| Formula | Case | Functional | Average length of bonds to F [Å] |
|---|---|---|---|
| N,F-codoped tetragonal ZrO2 (P42/nmc) with anion-site fractions of 3.12% N and 3.12% F | Zr32O60N2F2 periodic cell, no epitaxial constraint, relaxed lattice | r²SCAN+rVV10 | 2.213 |